Calculated properties

With HSE03, we obtain for a sheet of PtSeS (remark: doubtful: it includes the strain energy of another functional's geometry) an energy of mixing from PtS2 and PtSe2 as such sheets of 4.746 meV/atom.